Computed values

| Formula | Space group | Method | Magnetization M [μB/atom] |
|---|---|---|---|
| BaIn2Se2 | R-3m | rev-vdW-DF2 | 0.00 |
| Pb$_3$CdTe$_4$ | #221 | r2SCAN+rVV10 | 0.00 |